Computed values

Compound; Space group; Functional; Remark; Mean electron effective mass [electron masses]
Zn₇S₂Se₃Te₂; R3m; r²SCAN; -; 0.15
Al₄Si₄TeS₃; Pm; rVV10; doubtful; 0.46
In6P4SbAs; Cm; HSE; -; 0.05
ScYSbAsO₈; I4̄m2; r²SCAN; -; 0.56